Q: What does HISS give for Se on O's site in monoclinic HfO2 (P21/c) (on the O site with 3 Hf neighbours at a mean 2.08 Å, net spin 0 μB at charge +2 and 1 μB at charge +1) (remark: it has rearranged away from the named sites; one charge is never the lowest (negative U); the host also self-traps holes; such barriers missed their lab check, and real ones can be far lower)?
A: The height of the crossing point above the initial-state minimum in the configuration coordinate diagram, hole capture at q = +1 is 0.16 eV and the hole capture barrier from Marcus theory (initial charge state +1) is 0.09 eV.

Q: What does HISS give for Ge on N's site in beta-Si3N4 (P63/m) (on the N site with 3 Si neighbours at a mean 1.74 Å, net spin 1 μB at charge 0 and 0 μB at charge -1, in a metastable form at charge 0) (remark: one charge is never the lowest (negative U); it has rearranged away from the named sites; one vibration describes it poorly; from an extrapolated curve; such barriers missed their lab check, and real ones can be far lower)?
A: The classical e⁻ capture barrier (CCD curve crossing, q$_{initial}$ = 0) is 2.08 eV and the height of the crossing point above the initial-state minimum in the configuration coordinate diagram, hole capture at q = -1 is 1.45 eV.

Task: estimate the HISS result for a nearest-neighbor V$_{\mathrm{Si}}$–V$_{\mathrm{Si}}$ pair in diamond cubic silicon (spin state with total moment 1 μB for defect charge -1 and 0 μB for defect charge -2) (remark: the spin is unsure; may be a broken-symmetry spin state; the carrier changes its orbital on the way; from an extrapolated curve; such barriers missed their lab check, and real ones can be far lower).
Answer: height of the crossing point above the initial-state minimum in the configuration coordinate diagram, hole capture at q = -2 1.66 eV